Simulation summary

NbScBa₂O₆ [Pmm2] by DFT-PBEsol (remark: doubtful) => average ε_∞ 5.276, zero-frequency electronic refractive index (directional average) 2.297
GaAs [F-43m], on the lattice of GaP by DFT-PBEsol => average ε_∞ 11.90, zero-frequency electronic refractive index (directional average) 3.450, n_e − n_o 0.000; vs experimental value: unstrained GaAs (cubic, F-43m): electronic permittivity = 10.89; unstrained GaAs (zincblende, F-43m): refractive index = 3.6 (single crystal, n0)
palmierite-type V₂Sr₃O₈, under uniaxial strain of +1.2% in the [0001] direction by DFT (LDA) => average ε_∞ 3.921, zero-frequency electronic refractive index (directional average) 1.980, n_e − n_o 0.010
SnHfO₄ [Cmmm] by DFT-PBE => average ε_∞ 4.464
zinc blende GaN [F-43m], pressure: 8 GPa by DFT-PBE => average ε_∞ 5.699; vs experimental value: GaN (zincblende, F-43m) at ambient pressure: electronic permittivity = 5.3 (300 K)
Ti₂Si₃C₅ [P3m1] by DFT (r2SCAN) => average ε_∞ 10.33, zero-frequency electronic refractive index (directional average) 3.214
PdK₂Cl₄ [P4/mmm] by DFT (LDA) => average ε_∞ 2.862, zero-frequency electronic refractive index (directional average) 1.692; vs experimental value: refractive index = 1.71 (at 589 nm, in the basal plane)
ordered AlP₀.₅As₀.₂₅Sb₀.₂₅ [Pm] by DFT-PBE (remark: doubtful) => average ε_∞ 9.536, zero-frequency electronic refractive index (directional average) 3.088